First-principles data

Q: What does MACE-MPA-0+D3(BJ) (machine-learned potential) give for YAlO₃ (space group R32, No. 155)?
A: The Hill shear modulus is 78.50 GPa, the E_VRH is 205.8 GPa, the C11 is 317.8 GPa, the C12 is 145.2 GPa, the C13 is 122.2 GPa and the C33 is 238.1 GPa.

Q: What does PBE give for Zr₂V₃N₅ (space group R3̄m, No. 166) (on the lattice of Zr2Nb3N5) (remark: doubtful)?
A: The computed band gap is 0.00 eV.

Q: What does r2SCAN give for Zn₃O₄ (space group Fd3̄m, No. 227) (remark: doubtful: it includes the strain energy of another functional's geometry)?
A: The formation energy from the elements is -1.14 eV atom⁻¹.

Task: estimate the PBE result for ordered Mg₀.₂₅Cd₀.₇₅Se (space group Amm2, No. 38) (-3% uniaxial strain along [100]).
Answer: electron effective mass m* 0.09 m₀